Computed values

a two-quintuple-layer α-In2Se3 slab with stacking sequence AbBcA-BaCcB and both tetrahedral sides turned away from the van der Waals gap (ε_biaxial = +1%, registry given bottom first, anions in caps) was studied in DFT (LDA) (remark: not checked against measurements), where its perpendicular distance between facing atomic planes of neighbouring layers equals 2.757 Å, its electrostatic potential difference (vacuum above minus vacuum below) equals 42.8 mV, its interlayer C-mode frequency (rigid-layer approximation) equals 14.3 cm-1, its rigid-layer breathing mode frequency equals 24.1 cm-1 and its ΔV (electrostatic potential averaged over atomic sites, top layer − bottom layer) equals 43.6 mV.